r2SCAN predicts that Hf2IrSi2 [P4/mbm] (remark: doubtful: two programs disagree under PBEsol) has an extinction coefficient at 589 nm of 2.158.

PBEsol gives O₇SSn₄ [R3, no. 146] (remark: doubtful) an extinction coefficient at 589 nm of 0.314.

r2SCAN predicts that Al₃GaLi₈Rh₄ [P4̄3m, no. 215] (remark: doubtful) has an extinction coefficient at 589 nm of 3.807.

PBEsol predicts that AgCa₂Cu₃P₄ [P4̄m2, no. 115] (remark: doubtful) has an extinction coefficient at 589 nm of 1.981.

v2-sregTM predicts that Ag2AuIn [Fm-3m] has an extinction coefficient at 589 nm of 3.760 and an extinction coefficient at 193 nm of 1.287.

r2SCAN predicts that OSSn [P2₁3, no. 198] (remark: doubtful) has an extinction coefficient at 589 nm of 0.437.

r²SCAN+D3(BJ) predicts that Bi₄SeTe₅ [P2/m, no. 10] (remark: doubtful) has an extinction coefficient at 589 nm of 3.601.

r2SCAN predicts that B₄MoNbTa₂ [Amm2, no. 38] (remark: doubtful: two programs disagree under PBEsol) has an extinction coefficient at 589 nm of 3.260 and an extinction coefficient at 193 nm of 2.376.

HSE06 gives Cd₂Hg₂MgSe₁₀Zn₅ [Pm, no. 6] (remark: doubtful) an extinction coefficient at 589 nm of 0.279.

M05-2X gives pyrite-type SnO2 [Pa-3] (remark: doubtful) an extinction coefficient at 589 nm of 0.000.

r2SCAN gives Cu5Sn [R32] (remark: doubtful: two programs disagree under PBEsol) an extinction coefficient at 589 nm of 3.538 and a n(193 nm) of 1.212.

LAK gives AlLi₂Rh [F4̄3m, no. 216] (remark: doubtful) an extinction coefficient at 589 nm of 3.751.

SCAN gives GaInS₂ [I4/mcm, no. 140] (remark: doubtful) an extinction coefficient at 589 nm of 0.377.

PBEsol predicts that C₃Ga₄ [C2/m, no. 12] (remark: doubtful: two programs disagree under PBEsol) has an extinction coefficient at 589 nm of 0.226 and a n(193 nm) of 2.300.

ωB97X predicts that AgLaO₈S₂ [P3̄m1, no. 164] has an extinction coefficient at 589 nm of 0.000 and an extinction coefficient at 193 nm of 0.000.

AM05 predicts that Al₂GaHf [F222, no. 22] (remark: doubtful) has an extinction coefficient at 589 nm of 2.347.

PBEsol gives Au₃Ga₂Pd₃Sr₂ [C2/m, no. 12] (remark: doubtful) an extinction coefficient at 589 nm of 3.500.

PBEsol gives O₄TiZr₂ [Fmmm, no. 69] (remark: doubtful) an extinction coefficient at 589 nm of 3.840.

r²SCAN+D3(BJ) gives MoSSe₇W₂Zr [Pm, no. 6] (remark: doubtful) an extinction coefficient at 589 nm of 0.694.